interstitial O in amorphous InGaZnO4 of low density (5.53 g/cm³) by HSE06 hybrid DFT (remark: a learned potential made the glass; not checked against measurements; it may sooner change its charge at some sites; a lower hop is often missed) → standard deviation over sites of the lowest single-hop barrier (charge -2, the spare oxide ion moves on) 0.35 eV
the reaction Ru(C2H5)Cp(CO)2* + O* → Ru(CH3CH)Cp(CO)2* + OH* on Ru(0001) precovered with 7.5 O per nm², 1.59 nm² cell by harmonic transition-state theory on r²SCAN+rVV10//rev-vdW-DF2 (remark: the same calculation in rev-vdW-DF2 missed its lab check on clean surfaces' barriers; an adsorbed state may be short-lived; may be too fast, as any rise to the separated fragments isn't counted) → 200 °C forward rate constant per site at unit coverages, log10(k/s⁻¹) -1.9, 300 °C forward rate constant per site at unit coverages, log10(k/s⁻¹) 0.6, 400 °C forward rate constant per site at unit coverages, log10(k/s⁻¹) 2.3